{"formula": "a-SiCN:H with 21 at.% H (modeled as Si₄₆N₃₂C₂₆H₂₈)", "case": "one N2 molecule, passing through a ring of 11 Si, 5 C and 6 N at one cell's bottleneck, centered 1.77 Å from the nearest atom of the glass before gas insertion, closest approach N to H 2.08 Å", "xc": "r2SCAN on r2SCAN+rVV10 geometries", "remark": "not checked against measurements; the glass is a bond-switching model; for the intact gas, which may also react with the glass; the top is approximate, as no saddle converged", "permeation energy barrier ΔE_perm (top of the easiest pathway through the glass, with the free gas as zero) [eV]": 0.91}
{"formula": "hydrogenated amorphous silicon carbide (SiC:H) with 42% H (modelled as Si40C44H60)", "case": "one N2 molecule, at one cell's bottleneck, centred 1.63 Å from the nearest atom of the undisturbed glass, closest contact N to H 2.06 Å", "xc": "r2SCAN on r2SCAN+rVV10 geometries", "remark": "not checked against measurements; the glass is a bond-switching model; the top is approximate, as no saddle converged", "permeation energy barrier ΔE_perm (top of the easiest pathway through the glass, with the free gas as zero) [eV]": 1.45, "diffusion energy barrier ΔE_diff (top of the easiest pathway through the glass, with the lowest-energy site as zero) [eV]": 1.18}
{"formula": "amorphous TiO2", "case": "one H2O molecule, at one cell's bottleneck, in a ring of 5 Ti and 5 O atoms, centred 1.4 Å from the nearest atom of the undisturbed glass, closest contact H to O 1.41 Å", "xc": "PBE0-D3(BJ) on r2SCAN+rVV10 geometries", "remark": "not checked against measurements; a learned potential made the glass; bonds of the glass change; for the intact gas, which may also react with the glass", "permeation energy barrier ΔE_perm (top of the easiest pathway through the glass, with the free gas as zero) [eV]": 1.04, "diffusion energy barrier ΔE_diff (top of the easiest pathway through the glass, with the lowest-energy site as zero) [eV]": 1.73}
{"formula": "P2O5-SiO2 glass with an atomic ratio Si:P of 8:1 (model composition Si₃₂P₄O₇₄)", "case": "one NO molecule, in the ring of 7 Si, 2 P and 9 O forming one cell's limiting constriction, whose centre lies 1.5 Å from the nearest atom of the undistorted network, shortest contact 2.16 Å for N···O", "xc": "r2SCAN on r2SCAN+rVV10 geometries", "remark": "not checked against measurements; the glass is a bond-switching model; the search can miss sites where the gas takes an electron or reacts", "permeation energy barrier ΔE_perm (top of the easiest pathway through the glass, with the free gas as zero) [eV]": 1.05, "diffusion energy barrier ΔE_diff (top of the easiest pathway through the glass, with the lowest-energy site as zero) [eV]": 1.14}